Simulation summary

compound  space group  method  surface energy [J/m^2]
hexagonal YPd2In(20-21)  P63/mmc, No. 194  r²SCAN  1.4
rhombohedral Na2HfWO6(01-18)  R-3, No. 148  r²SCAN  1.3
orthorhombic TbMn4Si2(061)  Cmmm, No. 65  r²SCAN  1.7
wurtzite BP(10-10)  -  r2SCAN+rVV10  1.8